First-principles data

BiPtLiNa (No. 216) | r2SCAN | formation energy from the elements -0.41 eV per atom